First-principles data

BeCaO2 (space group I-42d)
functional: PBEsol
volume: 10.1 Å³/atom

CrSn2O6 (space group P4_2/mnm)
functional: PBEsol
volume: 11.2 Å³/atom